DFT results

compound  space group  theory  remark  result
CuMnSe2  P-4m2  DFT (r2SCAN)  -  V/N 22 Å3/atom
Ca2MgScSe4  P2/m  DFT (r2SCAN)  -  electronic DOS at the Fermi energy 0.34 per eV per atom
DyAsTe  #62  DFT (r2SCAN)  -  effective hole mass parallel to a 0.23 m₀; effective mass of holes in the b direction 0.36 m₀; hole mass parallel to the c-axis 0.99 m₀
Ta3RuSe8  #44  r2SCAN+rVV10  -  DOS(EF) (with SOC) 0.21 per eV per atom
C20H17O2P  #9  r2SCAN+rVV10  -  electron m* (∥ c) 1.8 m₀; electron effective mass along [010] 36 m₀
Ti12Bi13La3O48  #1  DFT (r2SCAN)  -  avg. Bader charge (La) 2.17 e; avg. Bader charge (Bi) 1.99 e; avg. Bader charge (Ti) 2.31 e; avg. Bader charge (O) -1.25 e
Fe13Y3B2  #191  DFT (r2SCAN)  -  E_f -0.1 eV atom⁻¹
PaNa3Ge2S6  #12  DFT (r2SCAN)  -  band gap Eg neglecting spin-orbit coupling (r2SCAN) 1.45 eV
Ge3AsTe6  P21/m  r2SCAN+rVV10  -  Drude plasma frequency 1.88 eV; root mean square (RMS) electron velocity on the Fermi surface 3.66 ×10⁵ m/s; ρ0 × λ 54.4 ×10⁻¹⁶ Ω m²; minimum plasma frequency 1.29 eV; maximum plasma frequency 2.58 eV; ρλ product along the best axis 30.6 ×10⁻¹⁶ Ω m²
NpRhTlSe3  #63  r2SCAN+rVV10  -  nearest-neighbour bond length d(Rh–Se) 2.46 Å; nearest-neighbour bond length d(Np–Se) 2.80 Å; nearest-neighbour bond length d(Tl–Rh) 3.29 Å
Ba2IrO6  Fm-3m  DFT (r2SCAN)  -  modulus of elasticity in shear 23.5 GPa; E 62.9 GPa; Poisson ratio 0.34; mass density 6.84 g cm⁻³; bulk modulus −V(∂P/∂V) 63.9 GPa; universal anisotropy index (5G_V/GR + KV/KR − 6) 0.22
SnCuCoTi  #216  DFT (r2SCAN)  -  V/N 14 Å3/atom
MgTmTbS4  #74  r2SCAN shifted to the HSE06 gap  4f levels left out  calculated optical absorption onset relative to Eg 0.73 eV; direct absorption onset at α = 10 μm⁻¹ 3.86 eV; direct-transition absorption coefficient α(589 nm) 0.00 per μm; theoretical maximum power conversion efficiency of a 0.5 μm thick solar cell from direct absorption 1.5 %
RuVSi  #46  DFT (r2SCAN)  -  net magnetization 0.0 μB per atom
Zn2Cu  #63  DFT (r2SCAN)  -  CIELAB lightness L* 76; CIELAB red-green coordinate a* 28; b* value -8; C* (CIELAB color) 29
Zn3Ni2Zr3  #189  DFT (r2SCAN)  metallic, and in good metals electrons carry most of the heat  bulk/shear modulus ratio 3.15; compressional wave velocity 4.92 km/s; shear-wave speed cs 2.32 km/s; average sound velocity 2.61 km/s; Debye temperature 304 K; minimal lattice thermal conductivity (k_min) 0.81 W/(m K)
Sr2Ir4ZnSb3  P-4m2  DFT (r2SCAN)  -  hyperbolic bandwidth 0.00 eV; mean imaginary dielectric constant ε₂ due to interband transitions at wavelengths of 800 to 2500 nm 32
ZnPd2Ti4  #166  DFT (r2SCAN)  -  Drude plasma frequency 2.36 eV; root mean square (RMS) electron velocity on the Fermi surface 2.50 ×10⁵ m/s; ρ0 × λ 24.3 ×10⁻¹⁶ Ω m²; minimum plasma frequency 2.29 eV; maximum plasma frequency 2.50 eV; ρλ product along the best axis 23.5 ×10⁻¹⁶ Ω m²
WSrN3  #1  r2SCAN + SOC  -  valence-band spin-splitting energy 34 meV; spin-orbit-induced spin splitting in the conduction band 130 meV
PtAg6Au8  R-3  DFT (r2SCAN)  -  small-sphere absorption in water over the 400–700 nm range 28 μm²/μm³; small-sphere absorption in water over the 700–1350 nm range 3.2 μm²/μm³
NiOBr  P4/nmm  r2SCAN+U+rVV10  -  maximum local spin magnetic moment μ_spin within a sphere 1.60 μ_B
MnBr2·4H2O  #14  r2SCAN+U+rVV10  -  Br 4p electron count per atom (filled states) 5.6; band center ε_4p − E_VBM of occupied Br states -1.43 eV
Tl4CeS4  C2/m  r2SCAN+rVV10  -  average electron effective mass 40.00 m₀
Ti2O2F3  Cc  r2SCAN+U shifted to the HSE06 gap  -  n(0) 2.06; high-frequency dielectric constant ε∞ 4.26; real part of the complex refractive index at 589 nm 2.39; optical anisotropy Δn in the long-wavelength limit 0.251; Δn at 589 nm 0.871; direct absorption onset at α = 1 μm⁻¹ 1.76 eV